Computed values

Task: estimate the HSE06 with r2SCAN's spin-orbit shift result for the 2D heterostructure ZrSeS/PtSSe.
Answer: theoretical energy gap of PtSSe 2.11 eV and theoretical energy gap of ZrSeS 1.38 eV

Q: What does HSE06 with r2SCAN's spin-orbit shift give for the 2D heterostructure ZrSeS/GaS?
A: The theoretical energy gap of GaS is 3.30 eV and the theoretical energy gap of ZrSeS is 1.38 eV.